Computed values

Task: estimate the HSE06 result for La6NbO12 (R-3, No. 148).
Answer: N(E) within ~0.4 eV of EF 0.708 states/eV per atom

Q: What does HSE06 give for Bi substituting for W (next to 1 C and 5 N) in NbW3CN3 (Cm) (1 in 9)?
A: The N(E) within ~0.4 eV of EF is 0.236 states/eV per atom.

Q: What does HSE06 give for BaIn3Bi2 (C2/m, No. 12) (remark: doubtful: it includes the strain energy of another functional's geometry)?
A: The formation energy is -0.35 eV per atom.

Q: What does PBEsol give for the (100) facet of In2Ga3As4Sb (I-4m2, No. 119) (film 4.2 angstroms in thickness)?
A: The valence band maximum below the vacuum level is 4.56 eV.

Task: estimate the r2SCAN+SOC result for the (100) facet of WMo10 (C2/m, No. 12) (film 4.8 angstroms in thickness) (remark: doubtful: it includes the strain energy of another functional's geometry).
Answer: surface energy per unit area 3.20 J/m2

Q: What does r2SCAN+SOC give for Ca3Pd8Au (Cm)?
A: The N(E) within ~0.4 eV of EF is 0.541 states/eV per atom.

Task: estimate the N12 result for the (10-11) facet of Hf4C3 (R-3m, No. 166) (film 8.5 angstroms in thickness) (remark: doubtful: it includes the strain energy of another functional's geometry).
Answer: surface energy per unit area 3.38 J/m2

Q: What does PBEsol give for the Mn_Co defect in Co2Pt3 (I4/mmm, No. 139) (substitution level 1/10)?
A: The unit-cell edge length a is 2.690 Å, the c is 18.63 Å, the ⟨d⟩ from the doped site to its 12 NNs is 2.662 Å and the ΔV/V (per-atom volumes) is 0.631 %.

Q: What does PBEsol give for Sr4Au2N (I4/mmm, No. 139)?
A: The unit-cell edge length a is 5.051 Å, the c is 15.66 Å, the mass per unit volume is 6.303 g/cc, the avg. NN distance rNN is 2.723 Å and the smallest interatomic separation is 2.526 Å.

Q: What does PBEsol give for Ti3Sn2N5 (C2/m, No. 12)?
A: The formation energy is -0.74 eV per atom.

Task: estimate the PBEsol result for the (11-20) facet of NiAg2Al5 (R3m, No. 160) (film 7.1 angstroms in thickness).
Answer: geometric slab thickness excluding atomic radii 5.790 Å and smallest interatomic separation 2.295 Å

Q: What does WC give for a neutral Ge vacancy in Pt7Ge (Fm-3m) (32-atom cell)?
A: The N(E) within ~0.4 eV of EF is 1.032 states/eV per atom.

Task: estimate the vdW-DF3-opt2 result for YC (yttrium monocarbide) (C2/m, No. 12).
Answer: N(E) within ~0.4 eV of EF 0.551 states/eV per atom

Task: estimate the r2SCAN result for the Ti_Cd defect in cubic cadmium monosulfide (F-43m, No. 216) (substitution level 1/16) (remark: doubtful).
Answer: total spin moment per cell 1.927 μ_B and maximum atom-resolved spin moment 1.478 μ_B

Task: estimate the HSEsol result for a (110) film of TiCo2Si (about 8 Å thick, with Rh for the outermost Co).
Answer: spin polarization ratio near the Fermi energy 5.16 %

Task: estimate the r2SCAN result for Cu3NiTe4 (P-43m, No. 215).
Answer: N(E) within ~0.4 eV of EF 0.660 states/eV per atom